Computed values

At the DFT (PBEsol) level, Pd2Au2In3Sn (space group No. 38) shows a volume per atom of 19.5 Å3/atom.
At the r2SCAN meta-GGA level, PtAgCuAl (space group No. 47) (+1.6% uniaxial strain along [010]) shows a density of states N(E) averaged over approximately E_F ± 0.2 eV of 0.334 states/eV per atom, a mean Fermi velocity ⟨v_F⟩ of 7.903 10⁵ m/s, a total energy per atom referenced to zero strain of 0.757 meV per atom and a uniaxial stress (tension positive) of 1.419 GPa.
At the HSE06@PBE level, a two-dimensional (2D) nanosheet of W3MoSe8 shows a calculated band gap of 2.07 eV.
According to DFT (PBE), Pt4SiGe3 (space group No. 6) (at 6 GPa) has a calculated band gap of 0.00 eV.
At the PET-OMat-S+D3(BJ) (machine-learned potential) level, In4SeS3 (space group No. 156) (remark: without LO-TO splitting) shows a highest-frequency Γ mode without LO–TO splitting of 285 cm^-1.
According to DFT (PBE), Co2PdPtNi2 (space group No. 156) has a density of states N(E) averaged over approximately E_F ± 0.2 eV of 1.177 states/eV per atom, a spin polarization P close to the Fermi level of -72.43 % and a maximum spin magnetic moment on a single atom of 1.819 Bohr magnetons.
According to SevenNet-0 (machine-learned potential), Mg2STe (space group P3m1) (-1% biaxial strain in the (0001) plane) has a total energy per atom referenced to zero strain of 1.243 meV per atom and an average in-plane stress (σ_xx + σ_yy)/2 (tensile > 0) of -0.717 GPa.
At the DFT-LDA level, antifluorite Be2Si (-0.5% biaxial strain in the (001) plane) shows a density of states N(E) averaged over approximately E_F ± 0.2 eV of 0.133 states/eV per atom, a total energy per atom referenced to zero strain of 0.249 meV per atom and an average in-plane stress (σ_xx + σ_yy)/2 (tensile > 0) of -0.618 GPa.